gallium(III) nitride, nearest-neighbor Mn$_{\mathrm{Ga}}$–v$_{\mathrm{Ga}}$ pair, charge +1, spin 2, about C1 symmetry, nucleus: Ga with 4 N at 1.93 to 1.95 Å, 5.17 Å from the atom with the most spin by DFT-HSE06 (remark: a state with opposed spins is lower; the ground state is unsure; the isotropic part lacks core polarization) => principal value of A(⁶⁹Ga) closest to zero -24.4 MHz, ⁶⁹Ga principal hyperfine coupling constant (second largest in magnitude) -24.9 MHz, gallium-69 hyperfine parameter along the principal axis of strongest coupling -25.4 MHz
gallium(III) arsenide, nearest-neighbor N$_{\mathrm{As}}$–O$_{\mathrm{As}}$ pair, charge 0, spin 1/2, about Cs symmetry, nucleus: Ga with 4 As at 2.45 to 2.46 Å, 4.06 Å from the atom with the most spin, mean of 2 alike by DFT-HSE06 (remark: this charge is never the stable one; the isotropic part lacks core polarization) => principal value of A(⁶⁹Ga) closest to zero 77.3 MHz, ⁶⁹Ga principal hyperfine coupling constant (second largest in magnitude) 79.0 MHz, gallium-69 hyperfine parameter along the principal axis of strongest coupling 93.8 MHz
beta-Ga2O3 (C2/m), Be on Ga's site next to Ge on Ga's site, charge +1, spin 1/2, on the Ga site with 4 O at a mean 1.84 Å and the Ga site with 4 O at a mean 1.84 Å, about C1 symmetry, nucleus: Ga with 4 O at 1.84 to 1.87 Å, 3.35 Å from the atom with the most spin by DFT-HSE06 (remark: the isotropic part lacks core polarization) => principal value of A(⁶⁹Ga) closest to zero -3.07 MHz, ⁶⁹Ga principal hyperfine coupling constant (second largest in magnitude) -4.15 MHz, gallium-69 hyperfine parameter along the principal axis of strongest coupling -4.41 MHz
gallium(III) phosphide, nearest-neighbor Si$_{\mathrm{Ga}}$–v$_{\mathrm{Ga}}$ pair, charge +1, spin 3/2, about Cs symmetry, nucleus: Ga with 4 P at 2.34 to 2.39 Å, 5.98 Å from the atom with the most spin, mean of 2 alike by DFT-HSE06 (remark: the ground state is unsure; the isotropic part lacks core polarization) => principal value of A(⁶⁹Ga) closest to zero -16.6 MHz, ⁶⁹Ga principal hyperfine coupling constant (second largest in magnitude) -19.6 MHz, gallium-69 hyperfine parameter along the principal axis of strongest coupling -20.5 MHz